Q: What does HSE06 give for a neutral Te vacancy in Cs3TeO4F in P-43m (36-atom cell, from the pure elements)?
A: The formation energy is 11.58 eV.

Q: What does HSEsol give for the (11-20) ε-Fe2N-type tungsten semicarbide surface (7.8 Å thick film) (remark: doubtful: it includes the strain energy of another functional's geometry)?
A: The surface energy per unit area is 3.86 J/m².